Calculated properties

formula	case	functional	remark	result
hybrid organosilica glass (SiCOH) with CH2 substituted for one in four bridging oxygens (simulation cell Si32C16O48H32)	reaction Si-O + H2 → Si-H + H-O of one molecule with one Si-O bond, for one representative 1.63 Å Si–O bond, attacked Si coordinated by 4 O, leaving O by 2 Si, Si–O–Si angle 128°	rev-vdW-DF2 on r2SCAN+rVV10 geometries	not checked against measurements; the glass is a bond-switching model	relative energy ΔE of the reactant complex (free gas + empty glass = 0) -0.12 eV
non-crystalline Al2O3 with 7.2 surface OH groups per square nanometer	reaction [C6H13S]* + Mo(CO)6 → [C6H13S]Mo(CO)5* + CO at a full inhibitor layer of hexanethiol (bound by HexSH + OH* → C6H13S* + H2O; 4.5 per nm²), 1.11 nm² supercell	r2SCAN+rVV10	not checked against measurements; from a constrained structure, not a true saddle; one patch of a glass that a learned potential made; the slab has a lower form	ETS relative to the separated reactants 2.46 eV; transition-state energy relative to the adsorbed state 2.91 eV